Simulation summary

Interstitial Co in diamond-cubic Ge in Fd-3m (in the growth that favours it most, with chemical potentials relative to the elements of -0.25 eV for Co) was studied in r2SCAN with HSE06 band edges (remark: an unsure finite-size correction; a lower state may be missing; the defect may not keep this charge in a larger cell; not checked against measurements), where its defect formation energy at the valence band maximum (q = +2) equals 2.34 eV.

gaseous AlCl2(OSiH3) (name: dichloro(siloxo)aluminium) was studied in binary-encounter-Bethe (BEB) theory on Hartree-Fock orbitals with an ωB97M-V threshold (remark: not checked against measurements), where its electron-impact TICS at 12 eV equals 0.0588 Å², its electron-impact TICS at 15 eV equals 1.23 Å², its electron-impact TICS at 20 eV equals 4.50 Å², its electron-impact TICS at 30 eV equals 9.08 Å², its electron-impact TICS at 50 eV equals 12.7 Å² and its electron-impact TICS at 70 eV equals 13.4 Å².

Within r2SCAN + SOC + a Boltzmann size-effect model, Re2C in P63/mmc (averaged over orientations, single crystal with fully diffuse surfaces) (remark: not checked against measurements; its bulk resistivity comes from a calculation that missed its lab check) is found to have an electrical resistivity as a 5 nm thin film at 295 K of 21.5 μΩ·cm, an electrical resistivity as a 10 nm thin film at 295 K of 15.5 μΩ·cm, an electrical resistivity as a 20 nm thin film at 295 K of 12.3 μΩ·cm and an electrical resistivity as a 50 nm thin film at 295 K of 10.3 μΩ·cm.

The intrinsic stacking fault (ISF) on (111) in InAs in F-43m (with 10×10²⁰ free electrons per cm³) was studied in HSE06 on r2SCAN geometries (remark: not checked against measurements), where its fault energy per unit area equals 39.4 mJ/m².

Within RPBE//rev-vdW-DF2, the reaction MoO2F2(g) + 6 HCOOH(g) → Mo(s) + 6 CO2(g) + 3 H2(g) + 2 H2O(g) + 2 HF(g) (remark: this method missed its lab check, putting depositions too far uphill) is found to have a ΔEel for the reaction of 0.02 eV, a reaction free energy at 200 °C with each gas at 1 bar of -3.93 eV, a reaction free energy at 300 °C with each gas at 1 bar of -4.62 eV and a reaction free energy at 400 °C with each gas at 1 bar of -5.31 eV.

interstitial Cl in amorphous In-Ga-Zn oxide (In:Ga:Zn = 1:4:1) (at a site where it rests at charge -1 as a chloride ion, with Cl bonded to Ga at 2.29 Å, Fermi level at the conduction band minimum, against ½Cl2) was studied in HSE06 (remark: a learned potential made the glass; not checked against measurements; one site in one model), where its formation energy in charge state -1 equals -0.68 eV.

Within LDA, the P21/c monoclinic phase of HfO2 with Ba dopants at 3.12% of cation sites and charge-neutralizing O vacancies at 1.56% of sites (clamped to the polar phase's (001) plane at -1% biaxial strain, in its own lowest orientation, one quasi-random Hf31BaO63 cell) (remark: not checked against measurements) is found to have a ΔE vs. polar Pca21 film of -25.3 meV per formula unit.

the gas-phase reaction Si(CH3)3(N(CH3)2) + Si(OH)(CH3)(OSiH3)2 → Si(CH3)(OSiH3)2(OSi(CH3)3) + HN(CH3)2 (second reactant: a molecular model of a silanol beside a methyl; surface modeled: a low-k organosilicate) was studied in ωB97M-V//ωB97X-D3(BJ) (remark: not checked against measurements), where its heat of reaction ΔH at 298 K equals -76.2 kJ mol⁻¹, its reaction Gibbs energy ΔrG at 100 °C and 1 bar equals -64.9 kJ mol⁻¹, its reaction Gibbs energy ΔrG at 200 °C and 1 bar equals -61.6 kJ mol⁻¹, its reaction Gibbs energy ΔrG at 300 °C and 1 bar equals -58.2 kJ mol⁻¹ and its reaction Gibbs energy ΔrG at 400 °C and 1 bar equals -54.6 kJ mol⁻¹.

Within transition-state theory on r2SCAN+rVV10, the reaction O-[C4H12NSi]* + HfCp2Cl2 → O-Hf(C5H5)2Cl* + [C4H12NSi]Cl (HfCp2Cl2 = dichlorobis(cyclopentadienyl)hafnium) at a full inhibitor layer of bis(dimethylamino)dimethylsilane (bound by SiMe2(NMe2)2 + H* → SiC4H12N* + C2H7N; 2.1 per nm²), less one molecule per cell, on amorphous SiO2 with 4.1×10¹⁴ OH/cm² (1.45 nm² cell, gas at 10 Pa) (remark: not checked against measurements; a spectator ligand has slipped on or left its metal; one patch of a glass that a learned potential made; the reference layer relaxed to a lower form; the slab has a lower form; with estimated vibrations) is found to have a log10 of the net rate per site in s⁻¹ at 150 °C, ignoring competing reactions of -28.7, a log10 of the net rate per site in s⁻¹ at 250 °C, ignoring competing reactions of -23.7 and a log10 of the net rate per site in s⁻¹ at 350 °C, ignoring competing reactions of -20.2.

Within PBEsol, zinc blende AlN co-doped with 4.17% Ca and 4.17% Hf on the cation sites (stress-free, one quasi-random Al44Ca2Hf2N48 cell) (remark: not checked against measurements) is found to have an a of 4.433 Å.

crystalline InGaZnO4 (R3m) at a substitutional Sr doping level of 3.1×10²¹/cm³ (Zn-site fraction 25%) (crystal with Ga and Zn in separate layers, periodic array of neutral dopants, at the undoped r2SCAN lattice, site symmetry 3m) was studied in r2SCAN (remark: not checked against measurements), where its ⟨dNN⟩ around Sr equals 2.263 Å, its shortest Sr nearest-neighbor distance equals 2.237 Å, its longest first-neighbour distance around the strontium atom equals 2.272 Å, its Sr offset from the regular lattice position equals 0.09 Å and its mean radius R1 of the replaced atom's first coordination shell in the dopant-free host equals 1.987 Å.

Within DD-PBE0 on r2SCAN+rVV10 geometries, perovskite SrTiO3 with 2 Na for Sr and 1 O vacancy in 4 formula units (lowest arrangement found, stress-free, space group Cm) (remark: not checked against measurements) is found to have a theoretical energy gap of 4.41 eV.

the gas-phase addition RuOF4 + NH3 → Ru(NH2)(OH)F4 was studied in ωB97X-D3(BJ) (remark: spin-contaminated), where its ΔrS(298 K, 1 bar) equals -110.6 J/(mol K) and its zero-point energy difference (products minus reactants) equals -0.8 kJ mol⁻¹.

The (Pt_{Al}–V_{Al}) defect complex in face-centered cubic Al (in the lowest form on its migration path) was studied in RPBE (remark: the same calculation in PBEsol missed its lab check), where its algebraically smallest eigenvalue of Pij, the elastic dipole tensor (positive if the crystal expands) equals -6.9 eV, its intermediate eigenvalue of the elastic dipole tensor (positive for lattice expansion) equals -4.6 eV and its largest principal value of the elastic dipole tensor (positive for lattice expansion) equals -4.6 eV.

Within r2SCAN+rVV10, initially bare monoclinic HfO2(-111), after adsorbing 1.5 HF per nm² (1.31 nm² cell) is found to have a mean net atomic charge (Bader) before modification, surface O that gains 1 added H neighbors of -1.25 e, a final-state mean Bader charge of surface oxygen bonded to 1 added H of -1.29 e, a mean d(O–Hf) of intact back bonds, pre-modification, surface O receiving 1 added H of 1.968 Å and a mean O–Hf back-bond length after modification, intact back bonds of surface O bonded to 1 added H of 2.172 Å.

the dissociation of SiF2I2 into SiF2I and I in the gas phase was studied in ωB97M-V//ωB97X-D3(BJ) (remark: not checked against measurements), where its bond cleavage energy at 0 K equals 3.16 eV.

Within harmonic transition-state theory on rev-vdW-DF2, splitting of CH3C(CH)O* into co-products CH3CO* and CH* on the (211) face of iridium (remark: this method missed its lab check on barriers) is found to have a log10 of the rate constant of the forward reaction in s⁻¹ at 200 °C of 2.5, a log10 of the rate constant of the forward reaction in s⁻¹ at 300 °C of 4.3, a log10 of the rate constant of the forward reaction in s⁻¹ at 400 °C of 5.5 and a log10 of the reverse rate constant in s⁻¹ at 300 °C, per site at unit coverages of -1.0.

Within transition-state theory on RPBE//r2SCAN+rVV10, the reaction O-AlEt2* + H2O → O-AlEt(OH)* + C2H6 (co-reactant's ligand exchange; following O-H* + AlEt3 → O-AlEt2* + C2H6; the grafted Al is bonded to one O and one OH of the surface) on hydroxylated α-Al2O3(0001), with 15.3 bridging OH per nm² (1.37 nm² cell) (remark: r2SCAN+rVV10 missed its lab check on barriers) is found to have a log10(rate/s⁻¹) per free site from the gas at 1 Torr, 100 °C of -7.5, a log10(rate/s⁻¹) per free site from the gas at 1 Torr, 200 °C of -5.5, a log10(rate/s⁻¹) per free site from the gas at 1 Torr, 300 °C of -4.2, a log10(rate/s⁻¹) per free site from the gas at 1 Torr, 400 °C of -3.2, a log10 of the rate constant in s⁻¹ from the adsorbed state at 100 °C of -0.1 and a log10 of the rate constant in s⁻¹ from the adsorbed state at 200 °C of 2.5.

1/2[1-11](110) slip in RuAl in Pm-3m (under 2% compressive biaxial strain in the plane) was studied in r2SCAN, where its magnitude of the slip displacement vector equals 2.532 Å.

Si in Fd-3m (in compression along [100], other stresses relaxed) was studied in r2SCAN, where its d_min(Si–Si) at peak stress (neighbor pairs of the unstrained lattice) equals 2.34 Å and its maximum Si-Si distance at maximum stress among pairs that are neighbors at zero strain equals 2.34 Å.

Within rev-vdW-DF2, SiH3F(a) → SiH2F(a) + H(a) on the W(110) facet (remark: this method missed its lab check; it probably has a faster way to split) is found to have a reaction barrier measured from the adsorbed reactant of 0.04 eV and an ETS relative to the gas-phase reactant of -2.68 eV.

Within r2SCAN+rVV10, the reaction OH* + BuSH → SBu* + H2O (BuSH = butanethiol) on amorphous InGaZnO4 with 6.9×10¹⁴ OH/cm² (1.16 nm² cell) (remark: one patch of a glass that a learned potential made; the slab has a lower form) is found to have a dTS(H–O) of the bond formed in the reaction of 1.18 Å, a dTS(Ga–S) of the bond formed in the reaction of 2.49 Å, a S–H separation at the saddle point for the bond that breaks of 1.70 Å, a Ga–O separation at the saddle point for the bond that breaks of 1.87 Å, a lower bound on the imaginary frequency of the transition state of 466 cm-1 and a zero-point energy correction to the transition-state energy relative to the separated reactants of -0.03 eV.

Rh2Si in Pnma (r2SCAN structure, axes b < a < c) was studied in LAK + Boltzmann transport with a constant mean free path (remark: the same calculation in r2SCAN missed its lab check), where its effective carrier density derived from the magnitude of the averaged Hall coefficient at 295 K equals 3.55 ×10²² cm⁻³ and its 295 K Hall mobility per nm of MFP equals 1.24 cm²/(V s).

AuAl in P21/m (cell with β = 92°) was studied in RPBE + defect scattering theory (remark: not checked against measurements; this defect holds the excess only below a site fraction of about 4e-05 at 400 °C), where its ρ0 per at.% excess Al (dilute limit, Au vacancy on the 2e Au site, nearest Al neighbor at 2.59 Å) equals 14.4 μΩ·cm.

a perovskite cell of 8 SrTiO3 units with 4 of its strontium atoms replaced by calcium (one quasi-random cell, (001) film clamped to the lattice of LaNiO3, space group Pm, pseudocubic axes a ≤ b) was studied in PBEsol (remark: not checked against measurements; the perovskite cell's tilts and polarity may come from its cation order; for one orientation of the dopants; the cell is polar, so this may be a frozen ferroelectric's response; omits the quantum motion that keeps real SrTiO3 non-polar; includes local shifts around the defects), where its ionic polarization P_ion (nominal charges) equals 23.2 μC/cm².

Within HSE06, the Cl adatom defect in free-standing monolayer phosphorene (remark: such values missed their lab check) is found to have a (+1/0) defect level above the top of the valence band of 0.27 eV, a (+1/0) defect level below the bottom of the conduction band of 1.33 eV, an ε(+1/0) vs. vacuum of -5.19 eV, a (0/-1) defect level above the top of the valence band of 1.15 eV, a (0/-1) defect level below the bottom of the conduction band of 0.45 eV and an ε(0/-1) vs. vacuum of -4.31 eV.

Within r2SCAN, the P21/c monoclinic phase of ZrO2 with Be dopants at 9.38% of cation sites and charge-neutralizing O vacancies at 4.69% of sites (stress-free, one quasi-random Zr29Be3O61 cell) (remark: not checked against measurements) is found to have an ε∞ (mean) of 4.58.

Within r2SCAN, an In atom (neighbours O at 2.06, 2.11, 2.16, 2.25 and 2.32 Å; H at 1.89 Å; nearest metal In at 3.26 Å; 1.89 Å from the defect) at interstitial H (charge -1; as H on metal; nearest metals In at 1.9 Å, In at 2.0 Å, Ga at 3.0 Å, In at 3.1 Å and In at 3.4 Å) in amorphous In-Ga mixed oxide with a molar In-to-Ga ratio of 3:1 (remark: not checked against measurements; a learned potential made the glass; usually not the lowest form at this charge; includes a lasting rearrangement of the glass; without the cell's charged background, about 0.2 eV higher per unit of positive charge; with the core hole its sign may differ) is found to have an initial-state In 1s core-level shift (CLS) from the mean In binding energy in the defect-free film of -0.37 eV and an In 1s binding energy shift in the initial-state approximation, relative to the same atom without the defect of -0.29 eV.

polar orthorhombic (Pca21) ZrO2 with S on 6.25% of the anion sites (stress-free, Zr32O60S4 cell, single domain, axis 1 the long one and 3 along the polarization as counted from fluorite) was studied in PBEsol (remark: not checked against measurements), where its piezoelectric coefficient e33 equals -1.69 C m⁻², its piezoelectric coefficient e31 equals -1.11 C m⁻², its piezoelectric coefficient e32 equals -2.21 C m⁻², its piezoelectric coefficient e15 equals -0.31 C m⁻² and its piezoelectric coefficient e24 equals 0.55 C m⁻².

Within r2SCAN, SnO2 (tetragonal, P42/mnm) with 1.04% F occupancy of the O site (5.7×10²⁰ cm⁻³) (periodic array of neutral dopants, at the undoped r2SCAN lattice, no spin-orbit coupling) (remark: the same calculation in HSE06 missed its lab check) is found to have a Burstein–Moss shift of the undoped host at the same electron concentration in the rigid-band approximation of 1.027 eV, an optical effective mass of the undoped host in the rigid-band approximation at the same electron concentration of 0.344 m_e and an unscreened plasma energy of the undoped host in the rigid-band approximation at the same electron concentration of 1.52 eV.

an isolated pair of neutral Cl and Ag atoms (lowest electronic state found, the interaction energy over the bare nuclei's repulsion) was studied in scalar-relativistic r2SCAN (remark: not checked against measurements), where its screening function χ at an internuclear separation of 2 Å equals -0.000449.

Within r2SCAN+rVV10, one N2 molecule in amorphous organosilicate dielectric (SiCOH) averaging 0.67 methyl groups per silicon atom (simulated as Si27C18O45H54) (at one cell's lowest site, centred 2.72 Å from the nearest atom of the undisturbed glass, closest contact N to H 2.64 Å, at rest) (remark: the glass is a bond-switching model) is found to have a harmonic wavenumber ν̃ of the highest-frequency guest mode in a rigid glass matrix of 2490 cm-1, a rigid-host harmonic frequency ω of guest mode 2 (in descending order of frequency) of 130 cm-1, a 3rd highest harmonic frequency of the guest (host atoms fixed) of 110 cm-1, a rigid-host harmonic frequency ω of guest mode 4 (in descending order of frequency) of 100 cm-1, a rigid-host harmonic frequency ω of guest mode 5 (in descending order of frequency) of 80 cm-1 and a rigid-host harmonic frequency ω of guest mode 6 (in descending order of frequency) of 70 cm-1.